Computed values

MACE-MPA-0 (machine-learned potential) run on AgNa5Li2O4 in C2/m, monoclinic (remark: doubtful: the cell and its end members may not have kept one structure) finished: energy of mixing from LiAg3O2 and LiNa3O2 in the Ibam structure = -52.23 meV/atom